crystal & symmetry & method & net magnetic moment [μB per atom] \\
\hline
AgMg3Fe2O4(BO3)2 & Pbam, #55 & r2SCAN+U & 0.00 \\